Computed values

Calculations on the aqueous cleavage of the Ge-Ge bond of Ge(GeH$_3$)$_3$-GeH$_3$ (a cluster model of germanium) by F⁻ with NH$_4$⁺ (3 additional explicit water molecules, 1 M preassociated etchant, direct pathway without adduct formation) with ωB97M-V/SMD//B3LYP-D4 (remark: this method missed its lab check; ωB97M-V's barriers for Ge and SiGe are far above those from measured etch rates) yield a gas-phase electronic energy component of the Gibbs free energy of activation at 25 °C of 79.8 kJ mol⁻¹, a continuum solvation component of the Gibbs free energy barrier at 25 °C of 51.6 kJ mol⁻¹, a ΔZPE‡ at 25 °C of -15.4 kJ mol⁻¹, a thermal enthalpy contribution to the Gibbs free energy of activation at 25 °C of 3.7 kJ mol⁻¹ and an entropy correction (-TΔS) to the Gibbs activation energy at 25 °C of 48.8 kJ mol⁻¹. With r2SCAN, we obtain for the Cl interstitial in Al1 C1 V2 (space group P6$_3$/mmc, #194) (lowest-energy site, Cl coordinated by 3 Al and 2 V) a Cl Bader charge of -1.37 e and a Cl Bader volume of 17.6 Å3. With r2SCAN, we obtain for an O atom (bonded to 1 In, 1 Ga and 1 Zn; 2.95 Å from the defect) at interstitial H (charge -1; as H on metal; nearest metals In at 1.9 Å, In at 2.1 Å, Ga at 2.8 Å, In at 3.0 Å and Ga at 3.0 Å) in amorphous In-Ga-Zn oxide (In:Ga:Zn = 1:4:1) (remark: not checked against measurements; a learned potential made the glass; usually not the lowest form at this charge; without the cell's charged background, about 0.2 eV higher per unit of positive charge; with the core hole its sign may differ) an O 1s XPS binding energy shift (initial-state approximation) referenced to the mean of all O sites in the defect-free film of -0.26 eV and an O 1s binding energy shift in the initial-state approximation, relative to the same atom without the defect of -0.10 eV. With r2SCAN ΔSCF on r2SCAN+rVV10 geometries, we obtain for a surface O atom (bonded to Si and Ge; 1.3 Å below the adsorbate-free surface's top heavy atom) beside reacted F2 (split into 2 × F (on Si)) on (OH + H)/Si$_{0.5}$Ge$_{0.5}$(100) (Si–OH and Ge–H on each dimer, alternate sides of the row) (surface coverage 0.82 nm⁻²) (remark: one random arrangement of the alloy; other products may be lower) an O 1s binding energy (referenced to the vacuum level of the adsorbate-free surface, calibrated to one measured line) of 535.21 eV. With r2SCAN ΔSCF, we obtain for an Y–Mg defect pair (Y$_\text{Al}$–Mg$_\text{Al}$) in alpha-Al$_2$O$_3$ (charge -1, atom: O with 2 Al at 1.79 to 1.87 Å, 1 Mg at 1.97 Å and 1 Y at 2.23 Å, 2.0 Å from the defect) (remark: such values missed their lab check) an O 1s core-level shift relative to the perfect crystal of -1.29 eV, an initial-state O 1s binding-energy shift with respect to the pristine crystal of -1.26 eV and a core-hole screening component of the oxygen 1s XPS chemical shift vs. the defect-free crystal of -0.03 eV. Calculations on gaseous Co(CO)2(NO)(NH3) (name: amminedicarbonyl(nitrosyl)cobalt) with G0W0@ωB97X-D3(BJ)//ωB97X-D3(BJ) (remark: not checked against measurements; spin-contaminated) yield a negative of the energy of occupied level 13 relative to vacuum, counted from the highest, degenerate levels grouped of 15.2 eV, a negative of the energy of occupied level 14 relative to vacuum, counted from the highest, degenerate levels grouped of 15.6 eV, a negative of the energy of occupied level 15 relative to vacuum, counted from the highest, degenerate levels grouped of 15.8 eV, a negative of the energy of occupied level 16 relative to vacuum, counted from the highest, degenerate levels grouped of 16.5 eV, a negative of the energy of occupied level 17 relative to vacuum, counted from the highest, degenerate levels grouped of 18.1 eV and a negative of the energy of occupied level 18 relative to vacuum, counted from the highest, degenerate levels grouped of 18.8 eV. Calculations on an O atom (neighbours Ga at 1.86 Å (which has 4 O), Ga at 1.87 Å (4 O), In at 2.10 Å (4 O)) in a-In-Ga-O (cation ratio In:Ga = 1:2) (undefected host, quenched structure no. 7) with r2SCAN ΔSCF (remark: not checked against measurements; a learned potential made the glass) yield an O 1s binding energy relative to the average for oxygen in the defect-free film of 0.07 eV. Calculations on a vacancy–Hf defect pair (V$_\text{N}$–Hf$_\text{Al}$) in wurtzite AlN (net magnetization 0 μB (q = +2), 1 μB (q = +1)) with HSE06 (remark: the pair isn't bound at some charges; from an extrapolated curve; such barriers missed their lab check, and real ones can be far lower) yield a ΔE$_b$ for electron capture, q = +2 (classical, from potential energy curves along the configuration coordinate) of 1.37 eV. Calculations on a Sc-on-B substitution in zinc-blende BP (space group F$\bar{4}$3m, #216) (chemical potentials referenced to the elemental phases) with HSE06 (remark: a hybrid suits this metal reservoir poorly; not checked against measurements) yield a formation energy with the Fermi level at midgap of 3.93 eV, a ground-state defect charge for E$_F$ − E$_V$ = E$_g$/2 of 0.00 e, a ΔE$_f$(q = +1) with the Fermi energy at the VBM of 3.46 eV and a ΔE$_f$(q = 0) with the Fermi energy at the VBM of 3.93 eV. With PBEsol, we obtain for Al1 Ti1 (space group P4/mmm, #123) (L1_0, shear on (001) along [110] with the remaining stress components relaxed to zero) (remark: not checked against measurements; in r2SCAN an instability sets in before the peak) an engineering shear strain at peak shear stress of 24.5 %. Calculations on a lone Ta adatom at a square-microfaceted A step on Al(111) with PBEsol (remark: the same calculation in r2SCAN+rVV10 missed its lab check on metal adatoms; a lower site may have been missed; the adatom is metastable, as it's lower once it enters or rearranges the surface) yield an adsorption energy at the step foot, relative to the free atom (negative = bound) of -6.702 eV. Calculations on an O atom (bonded to 3 In; 3.69 Å from the defect) at an O vacancy (charge +2; the missing O was bonded to 2 In and 1 Ga; nearest metals In at 1.7 Å, Ga at 2.1 Å, In at 2.5 Å, Ga at 2.8 Å and Zn at 3.0 Å) in amorphous 2:3:1 indium-gallium-zinc oxide with r2SCAN (remark: not checked against measurements; a learned potential made the glass; includes a lasting rearrangement of the glass; without the cell's charged background, about 0.2 eV higher per unit of positive charge; with the core hole its sign may differ) yield an O 1s XPS binding energy shift (initial-state approximation) referenced to the mean of all O sites in the defect-free film of -0.47 eV and an O 1s binding energy shift in the initial-state approximation, relative to the same atom without the defect of -0.07 eV. Calculations on polar orthorhombic (Pca21) HfO2 with Al on 6.25% of the cation sites and W on 3.12% of the cation sites (stress-free, one quasi-random Hf29Al2WO64 cell, single domain, axis 1 the long one and 3 along the polarization as counted from fluorite) with r2SCAN (remark: not checked against measurements) yield a stress-form piezoelectric constant (e33) of -2.15 C/m2, a stress-form piezoelectric constant (e31) of -3.82 C/m2, a stress-form piezoelectric constant (e32) of -2.25 C/m2, a stress-form piezoelectric constant (e15) of -0.68 C/m2 and a stress-form piezoelectric constant (e24) of 0.59 C/m2. With r2SCAN, we obtain for Cl diffusion along the (11-21)[1-100] symmetric tilt grain boundary in hcp Ru (remark: this method missed its lab check) a diffusion activation energy along [1$\bar{1}$00], including any defect formation of 2.91 eV, a diffusion activation energy along [11$\bar{2}$$\bar{6}$], including any defect formation of 3.06 eV, a change in diffusion activation energy from bulk to boundary (direction of lowest activation energy) of -1.09 eV and a minimum Q$_{gb}$ plus segregation energy, relative to lattice diffusion of -2.22 eV. With r2SCAN, we obtain for a PKA on the Si sublattice of O2 Si1 (α-quartz prototype, PKA CN = 4 (O), N = 180 atoms, T = 0 K, v$_0$ along [-0.06 -0.94 1 0.29], 48° to a PKA→neighbor bond, impact parameter b = 1.2 Å for O 1.1 Å downrange, E$_{PKA}$ = 35.7 eV, single run) (remark: not checked against measurements) a stored energy E$_{stored}$ of the displacement damage after structural relaxation of 11.90 eV. Calculations on the intermediate in the aqueous cleavage of the Si-O bond of Si-OH at a corner of the cube Si8O12, whose other corners bear H (a cluster model of SiO2) by acid hydrolysis with H3O⁺ (3 further explicit waters, etchant at 1 mol/L, associative path; at this point: adduct) with B3LYP-D4/C-PCM yield an internuclear distance of the scissile Si–O bond to the leaving group of 2.060 angstrom. With PBEsol ΔSCF on r2SCAN+rVV10 geometries, we obtain for a surface Hf atom (bonded to 6 O, and to Cl of the adsorbate; 1.3 Å below the adsorbate-free surface's top heavy atom; one of 3 alike) beside the adsorbed product of the step TiCl3* → TiCl2* + Cl* (earlier: TiCl4 dissociates at its bond to Cl) on clean ($\bar{1}$11) face of HfO$_2$ in the monoclinic phase (surface coverage 0.76 nm⁻²) (remark: its lab check passed, but had no case like this; the product may have lower forms; less sure for a transition metal in a compound) a ΔE$_B$(Hf 4f7/2) relative to the substrate line of 0.25 eV. Calculations on a Fe-on-Ga substitution in Ga1 In1 O4 Zn1 (space group R3m, #160) (ordered cell, q = +1, 4 unpaired spins, no phonon-electron scattering, n$_{def}$ = 1e20 cm⁻³, 300 K, BTE-RTA) with PBEsol (partly with r2SCAN force constants) + T-matrix and Boltzmann transport (remark: the same calculation in r2SCAN missed its lab check on dopants that give free carriers; the defect's scattering is probably a little low; leaves out scattering by the defect's spin or reorientation; the change in the bonds probably reaches beyond the atoms calculated; the real, disordered material conducts heat much less well) yield a phonon mean free path at 50% cumulative thermal conductivity of 170 nm. Calculations on an In atom (neighbours O at 2.06, 2.08, 2.10, 2.18 and 2.18 Å; nearest metal Ga at 3.01 Å; 3.03 Å from the defect) at interstitial H (charge +1; as a hydroxyl; nearest metals In at 2.5 Å, In at 2.6 Å, In at 2.8 Å, Ga at 2.9 Å and In at 3.0 Å) in a-In-Ga-O (cation ratio In:Ga = 2:1) with r2SCAN ΔSCF (remark: not checked against measurements; a learned potential made the glass; includes a lasting rearrangement of the glass; without the cell's charged background, about 0.2 eV higher per unit of positive charge) yield an In 3d binding energy relative to the average for indium in the defect-free film of -0.21 eV. With r2SCAN+rVV10, we obtain for the etch step (*NH)2(*O)Si(OH) + HF(g) → (*NH)2SiF(OH) + *OH (HF breaking the Si-O back bond) on amorphous Si$_2$N$_2$O surface with 1.7 NH$_2$/nm², 3.4 OH/nm² and 3.4 NH/nm² (reacting Si: initial d(Si-O) = 1.62, 1.66 Å, d(Si-N) = 1.70, 1.73 Å, 1.66 Å bond broken, 1.18 nm² supercell) (remark: not checked against measurements; its edge-sharing tetrahedra may be unusually reactive; one patch of a glass that a learned potential made; one site of one small amorphous model; the product has a lower form; the surface is metastable, as it has a lower form) a reaction energy from separated reactants to product of -0.56 eV. With HSE06, we obtain for an Ir-on-Si substitution in 4H-SiC (4H polytype, charge -2, spin 3/2, on the hexagonal site of Si, about C3v symmetry, nucleus: Ir with 4 C at 2.06 to 2.08 Å, part of the defect and with the most spin) (remark: transition-metal guests' couplings missed their lab check; the orbital term is left out, and may be large; the isotropic part lacks core polarization; in a test radical the isotropic part was over 25% off the all-electron value) an anisotropic ¹⁹³Ir hyperfine constant b (A∥ = a + 2b) of -0.79 MHz. With HSE06, we obtain for V_O with added N near the a-La$_2$O$_3$/a-SiO$_2$ interface (z = 0.5 Å into amorphous La$_2$O$_3$, with z = 0 at interface 1) (remark: one site in one model) an integrated spin density in charge state +1 of 0.00 Bohr magnetons, a shortest bond length of the N atom, to O, charge state +1 of 1.494 angstrom and an IAO atomic charge of N for the defect in charge state +1 of -0.66 e. With PBEsol on rescaled r2SCAN geometries, we obtain for (100) cleavage through a layer of substitutional Al on Mo sites in Mo (space group Im$\bar{3}$m, #229) (Al areal density 2.52 nm⁻², i.e. 1 per 4 in-plane primitive cells, uncharged cell, interlayer spacing 1.58 Å at the cut) (remark: not checked against measurements; may be of another magnetic state) a Griffith work of fracture after relaxation (both fracture surfaces together) of 6.53 J/m². With transition-state theory on PBEsol with r2SCAN+rVV10's prefactor, we obtain for an isolated W adatom on Ta(100) (remark: the same calculation in r2SCAN+rVV10 missed its lab check on barriers) a k$_{hop}$ per path along the easiest direction (T = 25 °C) of 4.7e-15 s⁻¹, a k$_{hop}$ per path along the easiest direction (T = 100 °C) of 1.1e-09 s⁻¹, a k$_{hop}$ per path along the easiest direction (T = 250 °C) of 0.0016 s⁻¹ and a k$_{hop}$ per path along the easiest direction (T = 400 °C) of 3.9 s⁻¹.